r2SCAN gives a Cd_In center (4-fold site) in Pd₃In₇ (Im3̄m) (1 of 28 replaced) a cell parameter a of 9.506 Å, an average distance from the dopant site to its 4 nearest neighbors of 2.820 Å and a volume change per atom of -0.203 %.
r2SCAN+D3(BJ) gives a neutral Sb vacancy (next to 4 Ga) in Ga4AlAs2Sb3 (Cm) (30-atom cell) a calculated widest DOS gap near the Fermi level EF of 0.357 eV and a calculated energy separation between the highest filled and lowest empty states of 0.000 eV.
r2SCAN+SOC gives a Ga_Al center (10-fold site) in LaAl (Cmcm) (1 of 16 replaced) (remark: doubtful: it includes the strain energy of another functional's geometry) a substitution energy of -0.46 eV.
r2SCAN predicts that a Mn_Cu center (site 1 of 3) in Sc₂Cu₄Ga₃Al (P4̄m2) (1 of 16 replaced) has a cell parameter a of 3.879 Å, a c of 10.48 Å, an average distance from the dopant site to its 4 nearest neighbors of 2.508 Å and a volume change per atom of 0.556 %.
BEEF-vdW gives a (100)-oriented YZnNiGe₂ surface (I4̄m2) (t_film = 6.0 Å) a workfunction of 4.22 eV.
PBEsol gives In6GaAs3Sb4 (Cm) a volume of 30.8 A^3/atom.
r2SCAN predicts that BeZn₃Te₄ (P4̄3m) has a G_VRH of 29.15 GPa, a Hill-averaged Young's modulus of 73.85 GPa, a single-crystal elastic constant C11 of 78.96 GPa, a single-crystal elastic constant C12 of 39.70 GPa, a single-crystal elastic constant C44 of 37.99 GPa and a νH of 0.267.
SevenNet-0 (machine-learned potential) gives a (010)-oriented Rh2O3(II)-type In₂O₃ surface (t_film = 8.3 Å) a surface energy of 1.12 J m⁻².